First-principles data

Task: estimate the r²SCAN result for Gd$_6$Al$_2$SiS$_{14}$ (P3, #143).
Answer: Gd 5d PDOS per atom integrated over occupied states 1.8, Gd 4f PDOS per atom integrated over occupied states 7.1, VBM-referenced center of mass of the occupied Gd 4f partial DOS -4.38 eV, Al 3p PDOS per atom integrated over occupied states 1.6, Si 3p PDOS per atom integrated over occupied states 2.2 and S 3p PDOS per atom integrated over occupied states 4.7

Q: What does r²SCAN give for Be2Si2AsP3 (C2)?
A: The C$_{46}$ is 0.5 GPa.

Q: What does r²SCAN give for Ca$_3$Cu$_4$Ga$_2$ (C2/m, #12)?
A: The interband imaginary permittivity ε″ at 3 eV is 4.4 and the interband imaginary permittivity ε″ at 5 eV is 5.4.

Q: What does r²SCAN+U give for Ba3Ta2MoO9 (P-3m1)?
A: The bulk modulus K is 176 GPa.

Task: estimate the r²SCAN result for Sc$_4$Pd$_2$CuIn (R$\bar{3}$m, #166).
Answer: L* 67, a* coordinate in CIELAB color space 3, CIELAB b* (+ yellow, − blue) 5 and chroma (C*$_{ab}$) 6

Task: estimate the r²SCAN+rVV10 result for YCu$_2$ScTe$_4$ (P2/m, #10).
Answer: heat of formation -0.97 eV/atom

Task: estimate the r²SCAN+rVV10 shifted to the HSE06 gap result for Zn$_4$(P$_2$S$_6$)$_3$ (C2/m, #12).
Answer: refractive index (589 nm, 37° from c) 2.27, n (λ = 589 nm, E at 32° to a) 2.42 and real part of the refractive index for E ∥ b at 589 nm 2.47

Q: What does r²SCAN give for Ag$_2$InGa$_2$ (P6$_3$/mmc, #194)?
A: The reflectance at 450 nm is 83 %, the reflectance at 550 nm is 82 %, the reflectance at 633 nm is 78 % and the reflectance at 650 nm is 78 %.